Calculated properties

β-Cu2P2O7 (lattice fixed to that of Mn2P2O7) was studied in LDA+U, where its net moment equals 0.18 μB per atom.